ordered Mg₀.₅Cd₀.₅CoO₂ (space group R3m, rhombohedral) by GGA-PBEsol => DOS within ~0.2 eV of E_F 0.562 states/eV per atom, degree of spin polarisation around E_F -77.33 %, largest local magnetic moment (spin contribution) 2.463 μ_B
K₂TeBrF₆ (space group Fm3̄m, cubic) by SCAN => DOS within ~0.2 eV of E_F 0.381 states/eV per atom